Simulation summary

Cu3Al (space group P21/m), (010) surface, 8.1 Å film; PBE+D3 (remark: doubtful); density of states within about 0.2 eV of the Fermi level: 0.312 states/eV per atom
lanthanum cobalt silicide LaCoSi (space group P4/nmm), (100) face, t_film = 6.0 Å; optB86b-vdW; density of states within about 0.2 eV of the Fermi level: 0.893 states/eV per atom
Cr-Tl compound Cr₂Tl (space group I4/mmm), (100) face, t_film = 4.5 Å; PBE (remark: doubtful); density of states within about 0.2 eV of the Fermi level: 0.974 states/eV per atom
TaRhTe4 (space group Pmn21), sheet, 1 layer; PBE+D3(BJ) (remark: doubtful); density of states within about 0.2 eV of the Fermi level: 0.154 states/eV per atom
vanadium tantalum carbide VTaC₂, (11-20)-oriented slab, approximately 9 Å thick, {110} in cubic notation, with tungsten replacing the outermost vanadium; PBEsol; density of states within about 0.2 eV of the Fermi level: 0.449 states/eV per atom
B32 LiZn; PBEsol; density of states within about 0.2 eV of the Fermi level: 0.305 states/eV per atom; mean Fermi velocity: 10.14 10⁵ m/s
Ti2AlC MAX phase (space group P63/mmc); PBE; density of states within about 0.2 eV of the Fermi level: 0.346 states/eV per atom
TaTiC2 (space group P4/mmm), (110) surface, 6.6 Å film; r2SCAN; density of states within about 0.2 eV of the Fermi level: 0.286 states/eV per atom
Mn₂SSe (space group P3m1), (11-20) face, t_film = 6.0 Å; vdW-DF2 (remark: not the ground state; doubtful); density of states within about 0.2 eV of the Fermi level: 0.345 states/eV per atom; spin polarisation near the Fermi level: 60.08 %
Pd2Ni3 (space group C2/m), (100) surface, 11.2 Å film; PBE; density of states within about 0.2 eV of the Fermi level: 1.629 states/eV per atom; spin polarisation near the Fermi level: -79.37 %; largest spin moment on one atom: 0.862 μB
NiO (space group Fm-3m); PBEsol (remark: not the ground state; doubtful); density of states within about 0.2 eV of the Fermi level: 0.842 states/eV per atom; mean Fermi velocity: 3.606 10⁵ m/s
L12 Fe₃Pt (space group Pm-3m); WC; density of states within about 0.2 eV of the Fermi level: 1.240 states/eV per atom; mean Fermi velocity: 3.083 10⁵ m/s; spin polarisation near the Fermi level: -24.25 %; largest spin moment on one atom: 2.461 μB; vs measured: ordered moment = 2.7 μB (ordered fcc, for Fe)